DFT results

| Formula | Symmetry | Functional | Remark | Magnetic moment [μB/atom] |
|---|---|---|---|---|
| calcite-type GaBO3 | - | r2SCAN meta-GGA | - | 0.00 |
| tetragonal Hf2OsRh | P4/mmm, No. 123 | r2SCAN meta-GGA | - | 0.00 |
| ZnP2N4 | R-3 | r2SCAN meta-GGA | - | 0.00 |
| cubic Ti3Re2FeO | Fd-3m, No. 227 | r2SCAN meta-GGA | the magnetic order is undecided | 0.00 |